First-principles data

formula & space group & system & method & calculated bandgap [eV] & experiment \\
\hline
ZnInF$_{6}$ & No. 148 & (11-20) slab, 10.5 Å thin film & HSE & 0.0 & - \\
LaRuIn & No. 189 & - & HISS & 0.0 & - \\
CoFe & No. 221 & (110) slab, 5.9 Å thin film & GGA-PBEsol & 0.0 & bulk CoFe (phase not stated): band gap = 0 eV (metallic, no gap) \\
La$_{4}$YSe$_{5}$ & No. 87 & (001) slab, 11.9 Å thin film & HSE & 0.0 & - \\
La$_{2}$AsTe & No. 123 & (110) slab, 15.6 Å thin film & HSE & 0.0 & - \\
BaPdGa & - & (110)-cut slab, roughly 10 angstroms thick, using the ordered phase's crystallographic axes, outermost barium atoms replaced by calcium & GGA-PBEsol & 0.0 & - \\
Si$_{3}$Ge$_{2}$C & No. 36 & - & HSE & 1.5 & - \\
Y$_{2}$PdGa & No. 123 & - & HSE & 0.0 & - \\
Mo2Ru4CuAl & R-3m & (11-20) surface, 8.5 Å film & HSE & 0.0 & - \\
Ta$_{5}$Te$_{4}$ & No. 87 & - & MS1 & 0.0 & - \\
Pd4Se2Te3S3 & P1 & - & HSE & 0.0 & - \\
MgAl$_{2}$GeN$_{4}$ & No. 121 & (100) slab, 6.8 Å thin film & HSE & 0.6 & - \\
La$_{3}$Ni$_{3}$Ge$_{2}$ & - & (001)-cut slab, with a thickness of about 8 Å, orientation given in the ordered crystal's own axes & HSE & 0.0 & - \\
Sc$_{4}$PdNi$_{3}$ & No. 166 & (10-10) slab, 3.9 Å thin film & HSEsol & 0.0 & - \\
Pb$_{3}$Sn$_{2}$Se$_{5}$ & No. 71 & - & HSE & 0.3 & - \\
Sc2NiAl4Ge2 & I4/mmm & - & PBEsol+DMFT & 0.0 & - \\
Rb2KRhF6 & Fm-3m & (110) surface, 12.6 Å film & HSE & 4.3 & - \\
Cu$_{2}$ZrAs$_{2}$ & No. 164 & - & SG4 & 0.0 & - \\
BaSrNCl & No. 160 & (11-20) slab, 7.9 Å thin film & optB88-vdW & 0.9 & - \\
CePd₂Si₂ & I4/mmm & - & HISS & 0.0 & band gap = 0 eV (a metal, no gap) \\
Zr$_{2}$TiPd$_{4}$Sb$_{4}$ & No. 121 & - & HSE & 0.8 & - \\
NaFeP & P4/nmm & - & HSE & 0.0 & - \\
layered LiRhO2 & R-3m & - & HSE & 3.4 & - \\
MgZrN$_{2}$ & No. 141 & (101) slab, 12.0 Å thin film & HISS & 2.8 & - \\